Computed values

Ta$_3$CN$_2$ (P$\bar{6}$m2, #187) was studied in PBEsol, where its formation energy from the elements equals -0.85 eV atom⁻¹.
Within PBE, Mg2Mn2N (P4/mmm) is found to have a formation energy from the elements of -0.03 eV atom⁻¹.
Within PBEsol, In₂AlBi₃ (P3m1, #156) is found to have a formation energy from the elements of 0.08 eV atom⁻¹.
In experiments on Cu4Cl2(OH)6 (atacamite, Pnma), the formation enthalpy is -396.2 kcal/mol. H$_3$Cu$_2$O$_3$Cl (R$\bar{3}$m, #166) was studied in PBEsol, where its formation energy from the elements equals -0.84 eV atom⁻¹.